DFT results

Q: What does r2SCAN+rVV10 give for Bi2Ti4O11(100) covered by Cd2GeAs4(101), fit 2?
A: The work of interfacial separation is 0.319 J/m², the shortest interatomic distance across the interface is 1.88 angstrom and the interface dipole is 0.244 eV.

Q: What does r2SCAN+rVV10 give for the Sc(0001)/Sc2O3(110) (bixbyite type) interface (remark: this method failed a lab check: a work of adhesion's change between two substrates)?
A: The work of separation (WoS) is 1.99 J/m², the work of adhesion Wad (at most 2γ_metal) is 1.99 J/m² and the equilibrium contact angle is 71.0 °.

Q: What does r2SCAN+rVV10 give for CaZn2P2(0001) covered by YGe(111) (remark: this method failed a lab check: work of separation)?
A: The work of interfacial separation is 1.30 J/m².

Q: What does r2SCAN+rVV10 give for FeSi(100) covered by ε-GaSe(0001)?
A: The work of interfacial separation is 0.743 J/m², the shortest interatomic distance across the interface is 2.33 angstrom and the interface dipole is -0.320 eV.

Q: What does r2SCAN+rVV10 give for the Tl(0001)/TiAl-ended Ti3AlN(111) (antiperovskite type) interface?
A: The work of separation (WoS) is 2.01 J/m², the work of adhesion Wad (at most 2γ_metal) is 0.938 J/m², the equilibrium contact angle is 0 ° and the interfacial distance is 2.42 angstrom.

Q: What does r2SCAN+rVV10 give for AlN(10-10) covered by LaPd3(111) (remark: this method failed a lab check: work of separation)?
A: The work of interfacial separation is 2.49 J/m².

Q: What does r2SCAN+rVV10 give for LaZn(110) covered by hexagonal C(0001)?
A: The work of interfacial separation is 0.891 J/m², the shortest interatomic distance across the interface is 2.69 angstrom and the work function of C minus that of LaZn is 1.13 eV.

Task: estimate the r2SCAN+rVV10 result for cubic CdSe(110) covered by BaZrO3(110).
Answer: work of interfacial separation 1.05 J/m², shortest interatomic distance across the interface 2.32 angstrom and interface dipole -1.02 eV

Q: What does r2SCAN+rVV10 give for Ag2ZnSiS4(010) covered by BaSe(100)?
A: The work of interfacial separation is 0.578 J/m², the shortest interatomic distance across the interface is 2.45 angstrom and the interface dipole is -1.34 eV.

Task: estimate the r2SCAN+rVV10 result for Fd-3m C(100) on P4mm BaTiO3(100).
Answer: work of interfacial separation 2.94 J/m² and shortest interatomic distance across the interface 1.43 angstrom

Q: What does r2SCAN+rVV10 give for PbZrO3(001) covered by MgSe(100)?
A: The work of interfacial separation is 0.817 J/m², the shortest interatomic distance across the interface is 2.04 angstrom and the interface dipole is 0.990 eV.

Q: What does r2SCAN+rVV10 give for P213 CoSi(110) on P21/c MoO2(10-1)?
A: The work of interfacial separation is 1.54 J/m², the shortest interatomic distance across the interface is 1.67 angstrom and the work function of CoSi minus that of MoO2 is 0.263 eV.

Task: estimate the r2SCAN+rVV10 result for Nb2Se3(10-1) covered by Ta2Se3(10-1).
Answer: work of interfacial separation 0.676 J/m², shortest interatomic distance across the interface 2.94 angstrom and work function of Ta2Se3 minus that of Nb2Se3 -0.257 eV

Q: What does r2SCAN+rVV10 give for Fm-3m Cs2ZrCl6(100) on I-4 Cu2ZnSnS4(001)?
A: The work of interfacial separation is 0.367 J/m², the shortest interatomic distance across the interface is 2.35 angstrom and the interface dipole is -0.941 eV.

Task: estimate the r2SCAN+rVV10 result for the Rh(001)/MgGa2O4(001) (spinel type) interface (remark: this method failed a lab check: a work of adhesion's change between two substrates).
Answer: work of separation (WoS) 1.35 J/m², work of adhesion Wad (at most 2γ_metal) 1.35 J/m² and equilibrium contact angle 124 °

Task: estimate the r2SCAN+rVV10 result for CaMoO4(001) covered by BaTiF6(10-10).
Answer: work of interfacial separation 0.595 J/m², shortest interatomic distance across the interface 2.34 angstrom and interface dipole -0.275 eV

Task: estimate the r2SCAN+rVV10 result for Fm-3m Ir(111) on P-3m1 HfTe2(0001).
Answer: work of interfacial separation 1.10 J/m², shortest interatomic distance across the interface 2.66 angstrom and work function of Ir minus that of HfTe2 0.792 eV

Q: What does r2SCAN+rVV10 give for V(100) covered by TiC(100)?
A: The work of interfacial separation is 4.74 J/m², the shortest interatomic distance across the interface is 2.00 angstrom and the work function of TiC minus that of V is 0.662 eV.

Task: estimate the r2SCAN+rVV10 result for Cmcm TiSi2(001) on Fm-3m TaN(100), fit 2.
Answer: work of interfacial separation 2.24 J/m², shortest interatomic distance across the interface 2.10 angstrom and work function of TiSi2 minus that of TaN 1.47 eV

Q: What does r2SCAN+rVV10 give for GeSe(100) covered by NaF(100)?
A: The work of interfacial separation is 0.256 J/m², the shortest interatomic distance across the interface is 3.03 angstrom and the interface dipole is -0.0889 eV.

Q: What does r2SCAN+rVV10 give for KLaS2(0001) covered by Bi2O2S(110)?
A: The work of interfacial separation is 0.688 J/m², the shortest interatomic distance across the interface is 2.50 angstrom and the interface dipole is 1.88 eV.

Q: What does r2SCAN+rVV10 give for Ni(100) covered by Cu(100), fit 2?
A: The work of interfacial separation is 4.85 J/m², the shortest interatomic distance across the interface is 2.49 angstrom and the work function of Cu minus that of Ni is -0.407 eV.

Q: What does r2SCAN+rVV10 give for ZnGa2S4(100) covered by Nb3Ge(100) (remark: this method failed a lab check: work of separation)?
A: The work of interfacial separation is 2.70 J/m².

Q: What does r2SCAN+rVV10 give for KPrS2(0001) covered by Ge2Sb2Te5(0001)?
A: The work of interfacial separation is 0.231 J/m², the shortest interatomic distance across the interface is 3.65 angstrom and the interface dipole is 1.53 eV.

Q: What does r2SCAN+rVV10 give for LuPO4(100) covered by NbRuSb(110)?
A: The work of interfacial separation is 1.37 J/m², the shortest interatomic distance across the interface is 2.14 angstrom and the interface dipole is 0.343 eV.

Q: What does r2SCAN+rVV10 give for Si(111) covered by PtSi(011) (remark: this method failed a lab check: work of separation)?
A: The work of interfacial separation is 2.69 J/m².

Task: estimate the r2SCAN+rVV10 result for I4/mmm Gd2BiO2(001) on P63/mmc Hf(0001).
Answer: work of interfacial separation 3.00 J/m², shortest interatomic distance across the interface 2.87 angstrom and work function of Gd2BiO2 minus that of Hf 0.772 eV

Task: estimate the r2SCAN+rVV10 result for MgSiN2(100) covered by SiGe(110).
Answer: work of interfacial separation 1.96 J/m², shortest interatomic distance across the interface 1.75 angstrom and interface dipole 1.49 eV

Task: estimate the r2SCAN+rVV10 result for Fm-3m Pt(111) on P21/c La2SiO5(10-1) (remark: this method failed a lab check: work of separation).
Answer: work of interfacial separation 1.23 J/m²

Q: What does r2SCAN+rVV10 give for Cu2HgGeS4(001) covered by KTaO3(100)?
A: The work of interfacial separation is 0.568 J/m², the shortest interatomic distance across the interface is 1.98 angstrom and the interface dipole is -2.62 eV.

Q: What does r2SCAN+rVV10 give for I41/amd YVO4(110) on R-3m B6P(0001)?
A: The work of interfacial separation is 2.50 J/m², the shortest interatomic distance across the interface is 1.44 angstrom and the interface dipole is -0.825 eV.

Q: What does r2SCAN+rVV10 give for F-43m SiC(111)B on R3m MoS2(0001)?
A: The work of interfacial separation is 0.632 J/m², the shortest interatomic distance across the interface is 2.27 angstrom and the interface dipole is 0.274 eV.